Compound  Space group  System  Theory  Remark  Near-Fermi-level density of states (DOS, window half-width ≈ 0.2 eV) [states/eV per atom]
aluminum silicide Al8Si  I4/mmm  (101) slab, 10.8 Å slab  DFT-PBEsol  doubtful  0.391
La2ZnGa2  C2/m  -  DFT (LDA)  -  0.731
strontium magnesium platinum germanide SrMg2PtGe  I4mm  (100) slab, 8.8 Å slab  optB86b-vdW  -  0.548
BaZnIn4  Cmcm  (110) surface, 4.5 Å film  HSE12s  -  0.474
Hf2Co2Zn intermetallic  Immm  (010) slab, 10.3 Å slab  DFT-HSE06  -  0.436
zirconium nickel silicide Zr3Ni2Si4  C2/m  -  r²SCAN-L  -  0.392
Ag3GeS4  Pmn2_1  (010) slab, 13.6 Å slab  DFT-r2SCAN  -  0.573
MoZn3 intermetallic  Pm-3m  (111) slab, 8.8 Å slab  DFT-PBEsol  -  0.639
K2BF6  Cm  -  r²SCAN+rVV10  -  0.498
ZrRhAs  P-62m  (10-10) surface, 22.9 Å film  DFT-PBEsol  doubtful: the cell's symmetry or starting geometry may have kept it from a lower structure  0.552
calcium platinum germanide CaPtGe  P2_1/c  (001) slab, 3.5 Å slab  DFT-PBEsol  -  0.523
Mg5Bi intermetallic  -  (10-10) surface slab, approximately 8 Å in thickness, {11-20}-oriented in the parent hexagonal frame, indium in place of the outermost magnesium  HSEsol  doubtful  0.301
NbW intermetallic  -  (111) surface slab, approx. thickness 7 Å, Mo instead of the outermost Nb  AM05  -  0.918
Ti3FeIr2  P4/mmm  (101) surface, 14.0 Å film  DFT-PBEsol  -  0.775
TiNi2Al intermetallic  Fm-3m  (110) slab, 8.2 Å slab  WC  -  0.722
Ti2FePt  P4/mmm  (110) surface, 6.0 Å film  DFT-PBEsol  -  0.791